Computed values

We ran PET-OMat-S (machine-learned potential) on alpha-GeTe (R3m) (+1.6% biaxial strain in the (11-20) plane, other dimensions held) (remark: without LO-TO splitting) and found that its highest zone-center phonon frequency is 151 cm⁻¹. In the lab, unstrained GeTe (rhombohedral, R3m) shows a highest zone-centre phonon of 140 cm⁻¹ (A1 mode, Raman).